Task: estimate the HSEsol result for a (100) slab of Cs$_2$AgAuCl$_2$Br$_4$ in I4/mmm, No. 139 (thickness t = 11.3 Å).
Answer: E$_{vac}$ − E$_{CBM}$ 5.02 eV

Q: What does r2SCAN meta-GGA give for a (010) slab of Hf$_2$N$_2$O in P2$_1$/m, No. 11 (thickness t = 5.1 Å)?
A: The E$_{vac}$ − E$_{CBM}$ is 2.46 eV.

Task: estimate the TASK result for a (001) slab of MoInO$_4$ in P2$_1$/c, No. 14 (thickness t = 7.3 Å).
Answer: E$_{vac}$ − E$_{CBM}$ 4.63 eV

Q: What does r2SCAN meta-GGA give for a (110) slab of Cs$_2$KIrH$_6$ in Fm$\bar{3}$m, No. 225 (thickness t = 12.4 Å)?
A: The E$_{vac}$ − E$_{CBM}$ is 1.12 eV.

Task: estimate the HSE06 hybrid DFT result for a (11$\bar{2}$0) slab of KNaPH in P3m1, No. 156 (thickness t = 7.4 Å).
Answer: E$_{vac}$ − E$_{CBM}$ 1.97 eV

Task: estimate the r²SCAN+rVV10 result for a sheet of palladium phosphide sulfide in Pbcn, No. 60 (number of layers: 2).
Answer: E$_{vac}$ − E$_{CBM}$ 4.65 eV

Q: What does r2SCAN meta-GGA give for the (100) surface of CdHgZn3Se5 in Imm2 (6.2 Å film)?
A: The E$_{vac}$ − E$_{CBM}$ is 3.93 eV.

Task: estimate the vdW-DF3-opt2 result for a (010) slab of Tl$_2$Cu$_2$ZrS$_4$ in C2/m, No. 12 (thickness t = 7.4 Å).
Answer: E$_{vac}$ − E$_{CBM}$ 3.82 eV

Q: What does DFT (PBEsol) give for a (100) slab of AlBP$_2$ in Pmn2$_1$, No. 31 (thickness t = 12.1 Å)?
A: The E$_{vac}$ − E$_{CBM}$ is 4.03 eV.

Q: What does HSE06 hybrid DFT give for a (311) slab of cubic calcium difluoride (thickness t = 6.5 Å)?
A: The E$_{vac}$ − E$_{CBM}$ is 1.52 eV.

In the lab, Nb2O5 (phase not stated) shows an electron affinity of 4.33 eV.
Task: estimate the HSE03 result for a (010) slab of R-niobia in C2/m, No. 12 (thickness t = 5.7 Å).
Answer: E$_{vac}$ − E$_{CBM}$ 3.43 eV

Task: estimate the SOGGA result for a (110) slab of dysprosium orthoarsenate in I4$_1$/amd, No. 141 (thickness t = 5.0 Å).
Answer: E$_{vac}$ − E$_{CBM}$ 5.91 eV

Q: What does DFT (PBEsol) give for a (10-10) film of Rb2AgRhCl6 (about 12 Å thick (on the ordered crystal's own axes))?
A: The E$_{vac}$ − E$_{CBM}$ is 3.45 eV.

Q: What does DFT (PBEsol) give for a (001) slab of SrHN in Cmcm, No. 63 (thickness t = 8.1 Å)?
A: The E$_{vac}$ − E$_{CBM}$ is 1.44 eV.

Task: estimate the EV93 result for a (10-10) film of Mn2AlO6 (about 8 Å thick (on the ordered crystal's own axes), with Cr for the outermost Mn).
Answer: E$_{vac}$ − E$_{CBM}$ 5.81 eV

Task: estimate the HSE06 hybrid DFT result for the (10-10) surface of LaInO3 in P63/mmc (13.2 Å film).
Answer: E$_{vac}$ − E$_{CBM}$ 2.78 eV